We ran DFT-HSE06 on a Sn dopant on a Nb site (5-fold site) in BaNb₄O₆ (space group P4/mmm, No. 123) (substituted fraction x = 1/16) and found that its substitution energy is 3.55 eV.
When In substituting for Ag in AgCu7 (space group Cmmm) (1 in 4) is calculated with DFT-r2SCAN, the cell length a is 5.195 Å, the cell parameter along the b axis is 10.39 Å, the lattice parameter c is 3.649 Å, the average distance from the dopant site to its 12 nearest neighbors is 2.653 Å and the change in cell volume per atom is 0.904 %.
When a neutral Cd antisite on the Hg site in CdHgGeSe₄ (space group I4̄, No. 82) (35 atoms per supercell, pure elements as reference) is calculated with DFT-r2SCAN, the energy of formation is -0.96 eV.
We ran PET-OMat-S (machine-learned potential) on the (001) face of Ca₂NH (dicalcium nitride hydride) (space group Fd3̄m, No. 227) (12.5 Å thick) and found that its γ_surf is 0.55 J/m^2.
When Co₂PdSi₂(100) surface (space group P4/mbm, No. 127) (6.6 Å thick) is calculated with r2SCAN+rVV10, the mean density of states in a window of roughly ±0.2 eV centred on EF is 0.525 states/eV per atom, the degree of spin polarisation around EF is -0.69 % and the maximum local spin moment is 1.529 Bohr magnetons.
When Cu₇Zn₂ (space group P6̄2m, No. 189) is calculated with DFT-r2SCAN, the cell length a is 6.954 Å, the lattice parameter c is 2.568 Å, the density is 8.887 g/cc, the average nearest-neighbour interatomic distance is 2.459 Å and the min. internuclear distance is 2.433 Å.
When the (010) face of lithium azide (LiN₃) (11.5 Å thick) is calculated with optB86b-vdW (remark: doubtful: it includes the strain energy of another functional's geometry), the γ_surf is 0.35 J/m^2.
When YPt2GaSi (space group P4/nmm) is calculated with PET-OMAD-S (machine-learned potential), the incompressibility is 139 GPa.
We ran DFT-HSE06 on ilmenite cadmium metastannate (space group R3̄, No. 148) and found that its theoretical largest eigenvalue gap in the neighborhood of the Fermi level is 2.744 eV and its theoretical HOMO-LUMO energy gap ΔEHL is 2.744 eV. Experimentally, it has a band gap of 3.07 eV (ilmenite).
When a (100)-oriented slab of KAuBr₃ (~11 Å thick, indexed on the ordered crystal's axes, outermost Br replaced by Cl) is calculated with optB88-vdW, the theoretical VBM–CBM gap is 0.38 eV.
We ran TASK on Mg₂CdTe₃(010) surface (space group Cc, No. 9) (13.7 Å thick) and found that its theoretical lowest direct bandgap is 3.520 eV.
When MoAl₄(100) surface (space group I4/m, No. 87) (6.5 Å thick) is calculated with DFT-PBEsol, the vacuum work function is 4.58 eV.
When CsHSe (space group P2₁/m, No. 11) is calculated with N12-SX, the conduction-band effective mass is 0.36 mₑ.
When a Pb dopant on an In site in Mg₂RuIn (space group P6₃/mmc, No. 194) (substituted fraction x = 1/8) is calculated with DFT-r2SCAN, the mean density of states in a window of roughly ±0.4 eV centred on EF is 0.527 states/eV per atom.
We ran AM05 on LaFe2PN (space group Cmcm) and found that its mean density of states in a window of roughly ±0.2 eV centred on EF is 0.662 states/eV per atom.
We ran MGGAC on the (11-20) surface of MgCuS2 (space group P3m1) (5.7 Å film) and found that its vacuum work function is 5.80 eV.